Computed values

[r2SCAN with a full core hole] a-InZnO (In:Zn = 2:1), O atom (neighbours In at 2.05 Å (which has 5 O), In at 2.13 Å (4 O), In at 2.19 Å (5 O); 3.24 Å from the defect) at an O vacancy (charge 0; the missing O was bonded to 3 In and 1 Zn; nearest metals In at 2.0 Å, In at 2.1 Å, In at 2.5 Å, Zn at 2.8 Å and In at 3.0 Å) (remark: such values missed their lab check; a learned potential made the glass; it may ionize in a larger cell): E_onset(with defect) − E_onset(without defect) for the same atom's O K-edge absorption = -0.93 eV, O K-edge XANES centroid shift (same atom, with defect minus without) = 0.11 eV
[r2SCAN+rVV10] pristine Mo(110) slab, band of the symmetric Mo-C stretch of C bonded to three Mo, O and W (mixed with the symmetric Mo-O stretch of O bonded to C and three Mo; the lower in wavenumber of 2 such; one mode per cell) at the reacting site after the step W(CO)6 → W(CO)5* + CO*, 1.1 nm² surface cell (remark: not checked against measurements; the product may have lower forms): integrated IR absorption intensity per cell, polarised along the surface normal = 0.0 km/mol
[r2SCAN+rVV10] Si(110) with a single hydrogen atom chemisorbed on each first-layer silicon atom, etch step (*Si)Si(OH)3 + HF(g) → *SiH + SiF(OH)3(g) (HF breaking the last Si-Si back bond; once the site has reacted with 2 H2O), cell area 1.25 nm² (remark: not checked against measurements; may include the relief of strain in an etched pit): ΔE (separated reactants → separated products) = -2.93 eV, energy of the adsorbed products relative to the separated reactants = -3.24 eV, desorption energy of the gas-phase product = 0.31 eV
[PBEsol ΔSCF on r2SCAN+rVV10 geometries] (101) surface of α-cristobalite SiO2 with a single-silanol density of 4.9 nm⁻², C atom (in C2H6ClO3Si; bonded to 3 H and Si) of the adsorbed product of the step O-SiMe2Cl* + O3 → O-SiMeCl(OOOMe)* (earlier: SiMe2Cl2 binds at O-H and loses Cl as HCl), adsorbate coverage of 0.61 per nm² (remark: its lab check passed, but had no case like this; the product may have lower forms): BE(C 1s) relative to E_vac of the surface prior to adsorption (single-line experimental calibration) = 290.10 eV